Calculated properties

rhombohedral Ca3SiO5 [R3m], N dopant on an O site (NO), site 9b at 0.12 0.88 0.46 by DFT-HSE06 (remark: The perfect crystal gains by a distortion that a defect or a carrier set off in another calculation, so it is probably unstable at 0 K, and these numbers are for the undistorted form) => double donor level (+/2+) above E_v 1.01 eV, double donor level (+/2+) below E_c 3.81 eV, donor level (0/+) above E_v 1.47 eV, donor level (0/+) below E_c 3.35 eV, acceptor level (-/0) above E_v 1.65 eV, acceptor level (-/0) below E_c 3.17 eV